Calculated properties

rhombohedral InAlMgO4 (space group No. 160)
functional: SevenNet-l3i5 (machine-learned potential)
formation energy from the elements: -2.4 eV/atom

triclinic Sr2CrTeO6 (space group No. 2)
functional: PBE+U
formation energy from the elements: -2.5 eV/atom